[LDA] Zr4NiSn [P4/mcc]: DOS within ~0.4 eV of EF = 1.236 states/eV per atom